Computed values

crystal	case	theory	remark	harmonic wavenumber [cm-1]	harmonic wavenumber with D in place of H [cm-1]
(101) surface of α-cristobalite SiO2 with 4.9 Q³ silanols/nm²	band of the O-H stretch of hydrogen-bonded OH bonded to Si (the lower in wavenumber of 2 such; one mode per cell) at the reacting site after the step O-H* + SiMe3(OMe) → O-SiMe2(OMe)* + CH4, cell covering 1.6 square nanometres	r²SCAN+rVV10	such values missed their lab check in r2SCAN+rVV10; the product may have lower forms	3427	2498